[B2GP-PLYP-D3(BJ)//ωB97X-D3(BJ)] gaseous Ru(CO)(tBu-dad), name: carbonyl(1,4-di-tert-butyl-1,4-diazabutadiene)ruthenium (remark: a ground state's spin is unsure): electronic energy difference (triplet minus singlet) = 0.63 eV